According to r2SCAN+rVV10, rock-salt ZrC (Fm-3m) has a C33 of 484 GPa, a C44 of 166 GPa and a C66 of 166 GPa. Experimentally, it has a C44 of 159.3 GPa (rock salt, single crystal).

At the PBE0 level, zinc-blende CdS (F-43m) shows a C33 of 74.1 GPa, a C44 of 27.5 GPa and a C66 of 27.5 GPa.